Computed values

DFT (PBE) run on CsGeI2Br (Pmmm) finished: hole effective mass mh* harmonically averaged over directions = 0.365 m0
DFT (PBEsol) run on ordered YAl₂.₅Ga₀.₅N₄ (P4/mmm) finished: hole effective mass mh* harmonically averaged over directions = 0.431 m0
DFT-LDA run on K₂Na₂H₄SeS₃ (Cm) finished: hole effective mass mh* harmonically averaged over directions = 0.809 m0
optB88-vdW run on ordered KLi₄Ta₀.₅Nb₀.₅O₅ (P1), +1.6% (010) biaxial strain, out-of-plane dimension fixed (remark: doubtful) finished: hole effective mass mh* harmonically averaged over directions = 2.393 m0
rSCAN run on Tl₃ClBr₂ (P-6m2), -1.2% isotropic strain within the (0001) plane finished: hole effective mass mh* harmonically averaged over directions = 0.434 m0
r2SCAN meta-GGA run on KYPdO₃ (Imm2) (remark: doubtful) finished: hole effective mass mh* harmonically averaged over directions = 2.090 m0
DFT (PBEsol) run on titania (P2₁/c), constrained to the HfO₂ lattice finished: hole effective mass mh* harmonically averaged over directions = 1.871 m0 [observed: unstrained TiO2 (anatase, I41/amd): hole mass = 0.8 m_e (298 K)]
AM05 run on SBT (I4/mmm), pressure: 2 GPa finished: hole effective mass mh* harmonically averaged over directions = 1.520 m0